Q: What does DFT-r2SCAN give for Nb4GeC2Sb [P-6m2]?
A: The hyperbolic window width is 0.00 eV and the ⟨ε_2^inter⟩ (800–2500 nm) is 34.

Q: What does DFT-r2SCAN give for tetragonal Sc3Cu2Au [P4/mmm, No. 123]?
A: The hyperbolic window width is 0.00 eV and the ⟨ε_2^inter⟩ (800–2500 nm) is 22.

Task: estimate the DFT-r2SCAN result for ZrNi3Zn9 [C2/m].
Answer: hyperbolic window width 0.00 eV and ⟨ε_2^inter⟩ (800–2500 nm) 55

Q: What does DFT-r2SCAN give for Ba2Ag4Sn3Sb [P-4m2]?
A: The hyperbolic window width is 0.00 eV and the ⟨ε_2^inter⟩ (800–2500 nm) is 31.

Q: What does DFT-r2SCAN give for orthorhombic ZrBe [Cmcm, No. 63]?
A: The hyperbolic window width is 0.00 eV and the ⟨ε_2^inter⟩ (800–2500 nm) is 38.

Task: estimate the DFT-r2SCAN result for hexagonal Zr2CrFe3 [P63/mmc, No. 194].
Answer: hyperbolic window width 0.00 eV and ⟨ε_2^inter⟩ (800–2500 nm) 54

Q: What does DFT-r2SCAN give for Zn6Ga8Sn [R-3]?
A: The hyperbolic window width is 0.00 eV and the ⟨ε_2^inter⟩ (800–2500 nm) is 107.

Q: What does DFT-r2SCAN give for ZrTiNb14 [Cmmm]?
A: The hyperbolic window width is 0.00 eV and the ⟨ε_2^inter⟩ (800–2500 nm) is 39.

Q: What does DFT-r2SCAN give for orthorhombic CrFe [Cmme, No. 67]?
A: The hyperbolic window width is 0.00 eV and the ⟨ε_2^inter⟩ (800–2500 nm) is 61.

Q: What does DFT-r2SCAN give for Ru3Rh [P-6m2]?
A: The hyperbolic window width is 0.00 eV and the ⟨ε_2^inter⟩ (800–2500 nm) is 69.

Q: What does DFT-r2SCAN give for hexagonal Mg6RuGa2 [P-62m, No. 189]?
A: The hyperbolic window width is 0.00 eV and the ⟨ε_2^inter⟩ (800–2500 nm) is 57.

Q: What does DFT-r2SCAN give for tetragonal CaPt2GaGe [P4/nmm, No. 129]?
A: The hyperbolic window width is 0.00 eV and the ⟨ε_2^inter⟩ (800–2500 nm) is 47.

Task: estimate the DFT-r2SCAN result for tetragonal TiAgAu [P4/nmm, No. 129].
Answer: hyperbolic window width 0.00 eV and ⟨ε_2^inter⟩ (800–2500 nm) 36

Q: What does DFT-r2SCAN give for orthorhombic CaY2CuAu2In3 [Amm2, No. 38]?
A: The hyperbolic window width is 0.00 eV and the ⟨ε_2^inter⟩ (800–2500 nm) is 35.

Task: estimate the DFT-r2SCAN result for monoclinic YHfPt2 [P21/m, No. 11].
Answer: hyperbolic window width 0.00 eV and ⟨ε_2^inter⟩ (800–2500 nm) 36

Q: What does DFT-r2SCAN give for orthorhombic Sc3OS [Cmcm, No. 63]?
A: The hyperbolic window width is 0.00 eV and the ⟨ε_2^inter⟩ (800–2500 nm) is 24.